{"compound": "BaMgO2", "space_group": "P4/nmm, No. 129", "method": "PBE0-1/3", "calculated smallest direct gap [eV]": 5.859}
{"compound": "Al3P2Sb", "space_group": "P3m1, No. 156", "system": "under uniaxial strain of -2.4% in the [11-20] direction", "method": "DFT (r2SCAN)", "calculated smallest direct gap [eV]": 1.024}